gaseous Rh(hfac)(CO)⁺ (doublet, cation of: carbonyl(hexafluoroacetylacetonato)rhodium) was studied in ωB97X-D3(BJ), where its distance from the Rh centre to the nearest ligand O atom equals 1.941 Å, its longest center-to-ligand Rh–O distance equals 1.952 Å, its r(Rh-C) (center to ligand) equals 2.003 Å, its smallest C–Rh–O bond angle equals 88 deg, its largest ∠C–Rh–O equals 178 deg and its θ_O-Rh-O equals 94 deg.
gaseous Rh(hfac)(C2H4)⁻ (doublet, anion of: (ethylene)(hexafluoroacetylacetonato)rhodium) was studied in ωB97X-D3(BJ), where its distance from the Rh centre to the nearest ligand O atom equals 2.162 Å, its longest center-to-ligand Rh–O distance equals 2.231 Å, its r(Rh-C) (center to ligand) equals 2.051 Å, its smallest C2H4-Rh-O angle equals 118 degrees, its largest C2H4-Rh-O angle equals 156 degrees and its θ_O-Rh-O equals 85 deg.